DFT results

C12H13NO4 (No. 2); HSE06; theoretical band gap 3.1 eV
TiO (P-62m); HSE06; theoretical band gap 0.0 eV
barium gold selenide (BaAuSe3) (No. 11); HSE06; theoretical band gap 0.0 eV
cesium cerium cadmium selenide (CsCeCdSe3) (No. 63); HSE06; theoretical band gap 3.1 eV; vs expt.: band gap = 2.4 eV (orthorhombic)
MgZn intermetallic (No. 51); r2SCAN; theoretical band gap 0.0 eV; vs expt.: band gap = 0 eV (oP4 (AuCd type), a metal, no gap)
potassium thallium cadmium chloride (K2Tl2CdCl6) (No. 12); HSE06; theoretical band gap 4.5 eV
Ba2Cu2CmNbO8 (No. 123); HSE06; theoretical band gap 2.0 eV
HfTiCo2Bi2 (Pm); HSE06; theoretical band gap 1.2 eV